Crystal; System; Theory; Remark; Result
interstitial H in amorphous In2O3 (in cells of 150 atoms); simulation cell of 150 atoms, sample ID 4, Fermi level at the conduction band bottom, energies vs. ½H2; hybrid DFT (HSE06); "a learned potential made the glass; not checked against measurements"; "lowest defect formation energy over all sites, charge state +1 -1.76 eV; minimum formation energy across sites in the -1 charge state, excluding non-hydride configurations at -1 1.39 eV"
an O vacancy in amorphous InGaZnO4 of low density (4.75 g/cm³); 168-atom sample no. 7, Fermi level at the conduction band minimum, against ½O2; DD-PBE0; "a learned potential made the glass; not checked against measurements"; lowest defect formation energy over all sites, charge state 0 2.37 eV
interstitial H in non-crystalline In-Hf oxide of metal ratio In:Hf = 5:1; simulation cell of 155 atoms, sample ID 2, Fermi level at the conduction band bottom, energies vs. ½H2; DFT (r2SCAN); "a learned potential made the glass; not checked against measurements; the trap may ionise in a larger cell"; formation energy E_f at the most favorable site for OH with two neighboring trapped electrons at charge -1 0.76 eV
interstitial hydrogen in amorphous indium silicon zinc oxide (In:Si:Zn = 3:1:2); simulation cell of 145 atoms, sample ID 6, Fermi level at the conduction band bottom, energies vs. ½H2; HSE06 (relaxed in HSE06); "a learned potential made the glass; not checked against measurements"; "lowest defect formation energy over all sites, charge state +1 -0.81 eV; minimum formation energy across sites in the -1 charge state, excluding non-hydride configurations at -1 0.48 eV"
interstitial hydrogen in amorphous indium tin zinc oxide (In:Sn:Zn = 1:1:1); simulation cell of 150 atoms, sample ID 1, Fermi level at the conduction band bottom, energies vs. ½H2; DD-PBE0; "a learned potential made the glass; not checked against measurements; includes a lasting rearrangement of the glass"; formation energy E_f at the most favorable site for OH with two neighboring trapped electrons at charge -1 0.10 eV
interstitial H in non-crystalline In-Mg oxide of metal ratio In:Mg = 5:1; simulation cell of 145 atoms, sample ID 3, Fermi level at the conduction band bottom, energies vs. ½H2; HSE06 (relaxed in HSE06); "a learned potential made the glass; not checked against measurements"; "lowest defect formation energy over all sites, charge state +1 -1.40 eV; minimum formation energy across sites in the -1 charge state, excluding non-hydride configurations at -1 1.18 eV"
an O vacancy in amorphous In-Zn oxide (In:Zn = 2:1); 168-atom sample no. 4, Fermi level at the conduction band minimum, against ½O2; HISS; "a learned potential made the glass; not checked against measurements"; lowest defect formation energy over all sites, charge state +2 1.94 eV